Calculated properties

Nb11Mo (Immm) by HSE12s => density of states N(E) averaged over approximately EF ± 0.4 eV 1.052 states/eV per atom